First-principles data

Compound & System & Functional & Remark & Result \\
\hline
freestanding 2H-MoTe2 monolayer with one Te vacancy & - & HSE06 & may be a broken-symmetry spin state; such sites, shapes and spins missed their lab check & spin magnetic moment per supercell, charge state -1 1 μB \\
near-interface oxygen vacancy in a-SiO2/a-InGaZnO4 & site with 1 Ga and 2 In neighbors in amorphous InGaZnO4, 1.3 Å away from interface 1 & HSE06 & one site in one model & net magnetic moment (spin only) in charge state +1 1 μB; minimum Ga-In distance across the vacancy (q = +1) 3.02 Å; largest Hirshfeld-projected spin on any one atom, an Ga atom, charge state +1 0.29 μB \\
isolated Ti adatom on an unsupported 1T-PtS2 monolayer & - & HSE06 & the same atoms are lower as another defect; such sites, shapes and spins missed their lab check & spin magnetic moment per supercell, charge state 0 0.0 μB; d_min(Ti–S) in charge state 0 2.15 Å; Ti Bader charge, charge state 0 1.71 e; spin magnetic moment per supercell, charge state -1 1 μB; d_min(Ti–S) in charge state -1 2.20 Å; Ti Bader charge, charge state -1 1.60 e \\
O vacancy plus added NH near the interface between amorphous HfO2 and the amorphous In2O3 beneath it & distance from interface 1 into the amorphous HfO2: 5.4 Å & HSE06 & one site in one model; the passivant doesn't stay bonded at the defect & net magnetic moment (spin only) in charge state +4 2 μB; largest Hirshfeld-projected spin on any one atom, an N atom, charge state +4 0.90 μB \\
substitutional Al on an In site with added H near the amorphous Al2O3/amorphous In3GaZn2O8 interface & distance from interface 1 into the amorphous Al2O3: 0.1 Å & HSE06 & one site in one model; its depth differs with its charge & net magnetic moment (spin only) in charge state +3 0.00 μB \\
one Cl atom on free-standing graphene with a single C vacancy & at the transition state for passing through & RPBE-D3(0) on r2SCAN+rVV10 geometries & - & total spin magnetic moment 1 μB \\
Sn on Mo's site in free-standing monolayer 2H-MoSe2 & - & HSE06 & the spin is unsure; such sites, shapes and spins missed their lab check & spin magnetic moment per supercell, charge state +1 3 μB; spin magnetic moment per supercell, charge state 0 2 μB \\
one O atom on free-standing monolayer h-BN with a single N vacancy & the relaxed defect's two sides differ, and one is called the upper, at the transition state for passing through & r2SCAN+rVV10 & - & total spin magnetic moment 1 μB \\
an adatom of H on free-standing monolayer PdSe2 (pentagonal) & - & HSE06 & such sites, shapes and spins missed their lab check & spin magnetic moment per supercell, charge state +1 0.0 μB; d_min(H–Se) in charge state +1 1.48 Å; h_H above the outer atomic plane (q = +1) 1.07 Å; H Bader charge, charge state +1 -0.02 e; spin magnetic moment per supercell, charge state 0 1 μB; d_min(H–Se) in charge state 0 1.48 Å \\
O dangling bond (backed by one Si) with F in place of the O near the interface of SiO2 on Si0.75Ge0.25(110) strained to Si & distance from interface 1 into the amorphous SiO2: 5.8 Å & HSE06 & one site in one model & net magnetic moment (spin only) in charge state 0 0.00 μB; nearest-neighbor distance of the F atom, to Si, charge state 0 1.576 Å; intrinsic atomic orbital (IAO) partial charge of F in charge state 0 -0.54 e \\
Ge DB (three Ge back bonds) with the DB atom replaced by N near the Al2O3/Ge(001) interface & depth 0.3 Å in the Ge, upper (001) face against Al2O3, interface 1 & HSE06 & one site in one model; the defect moves or rebonds away from this site & net magnetic moment (spin only) in charge state +2 0.00 μB; nearest-neighbor distance of the N atom, to Ge, charge state +2 1.878 Å; intrinsic atomic orbital (IAO) partial charge of N in charge state +2 -0.86 e \\
P atom occupying the N lattice site of a freestanding h-BN single layer & - & HSE06 & such sites, shapes and spins missed their lab check & spin magnetic moment per supercell, charge state 0 0.0 μB; d_min(P–B) in charge state 0 1.88 Å; P Bader charge, charge state 0 -0.61 e; spin magnetic moment per supercell, charge state -1 1 μB; d_min(P–B) in charge state -1 1.91 Å; P Bader charge, charge state -1 -0.67 e \\
an O vacancy near the interface of amorphous HfO2 on amorphous In3GaZn2O8 & 3.4 Å into the amorphous HfO2 from interface 2, at a site bonded to 4 Hf & HSE06 & one site in one model & net magnetic moment (spin only) in charge state +2 0.00 μB; d_min(Hf–Hf) across the vacancy, q = +2 3.62 Å \\
Pt-substitutional W in freestanding ML 1T-PtSe2 & - & HSE06 & such sites, shapes and spins missed their lab check & spin magnetic moment per supercell, charge state +1 1 μB; d_min(W–Se) in charge state +1 2.41 Å; W Bader charge, charge state +1 1.47 e; spin magnetic moment per supercell, charge state 0 2 μB; d_min(W–Se) in charge state 0 2.49 Å; W Bader charge, charge state 0 1.43 e \\
a Si vacancy near the interface of SiO2 on Si(110) & 2.9 Å into the Si from interface 1, at a site bonded to 4 Si & HSE06 & one site in one model & net magnetic moment (spin only) in charge state +1 1 μB; d_min(Si–Si) across the vacancy, q = +1 2.79 Å; largest Hirshfeld-projected spin on any one atom, an Si atom, charge state +1 0.35 μB \\
nitrogen vacancy near the Si4O5N2/Si(001) interface & d = 3.4 Å from interface 1 into a-Si4O5N2, local coordination 3 × Si & HSE06 & one site in one model & net magnetic moment (spin only) in charge state 0 1 μB; d_min(Si–Si) across the vacancy, q = 0 2.47 Å; largest Hirshfeld-projected spin on any one atom, an Si atom, charge state 0 0.32 μB \\
Sb substituting for W in free-standing monolayer 2H-WSe2 & - & HSE06 & the spin is unsure; such sites, shapes and spins missed their lab check & spin magnetic moment per supercell, charge state +1 2 μB \\
one S atom on free-standing pristine hexagonal bilayer SiO2 & at the transition state for passing through & RPBE-D3(0) on r2SCAN+rVV10 geometries & - & total spin magnetic moment 2 μB \\
nitrogen vacancy near the Al2O3/GaN(0001) interface & interface 1: Ga-polar GaN(0001) against Al2O3, site 1.5 Å into GaN with 4 Ga neighbours & HSE06 & one site in one model; the defect moves or rebonds away from this site & net magnetic moment (spin only) in charge state +3 0.00 μB; d_min(Ga–Ga) across the vacancy, q = +3 3.04 Å \\
C on Si's site near the interface of SiO2 on the polar faces of 4H-SiC & 3.2 Å into the 4H-SiC from interface 1, the Si face, (0001), of 4H-SiC against SiO2, at a site bonded to 4 C & HSE06 & one site in one model & net magnetic moment (spin only) in charge state 0 0.00 μB; shortest bond distance from the C atom, to a neighboring C, charge state 0 1.656 Å; intrinsic atomic orbital (IAO) partial charge of C in charge state 0 0.10 e \\
regular As-As bond with added H near the interface of Al2O3 on As-terminated In0.5Ga0.5As(001) & 1.2 Å below the upper Al2O3/As-terminated In0.5Ga0.5As(001) interface (interface 1), in the In0.5Ga0.5As & HSE06 & one site in one model & net magnetic moment (spin only) in charge state +2 1 μB; nearest-neighbor distance of the H atom, to As, charge state +2 1.513 Å; intrinsic atomic orbital (IAO) partial charge of H in charge state +2 0.00 e; largest Hirshfeld-projected spin on any one atom, an As atom, charge state +2 0.66 μB \\
substitutional Al on an Ga site with added F near the amorphous Al2O3/amorphous InGaZnO4 interface & distance from interface 1 into the amorphous InGaZnO4: 0.4 Å & HSE06 & one site in one model & net magnetic moment (spin only) in charge state +1 0.00 μB \\
V_O with added S near the a-Al2O3/a-InGaZn4O7 interface & distance from interface 1 into the amorphous Al2O3: 0.1 Å & HSE06 & one site in one model & net magnetic moment (spin only) in charge state +1 1 μB; nearest-neighbor distance of the S atom, to Zn, charge state +1 2.276 Å; intrinsic atomic orbital (IAO) partial charge of S in charge state +1 -0.43 e; largest Hirshfeld-projected spin on any one atom, an S atom, charge state +1 0.65 μB \\
interstitial H near the a-HfO2/a-InGa3Zn2O8 interface & within amorphous InGa3Zn2O8, 1.4 Å off interface 1, attached to 1 O in charge state q = +1, to 1 In and 1 Zn in charge state q = -1 & HSE06 & one site in one model & net magnetic moment (spin only) in charge state 0 1 μB; nearest-neighbor distance of the H atom, to Hf, charge state 0 2.432 Å; intrinsic atomic orbital (IAO) partial charge of H in charge state 0 0.03 e; largest Hirshfeld-projected spin on any one atom, an H atom, charge state 0 0.54 μB \\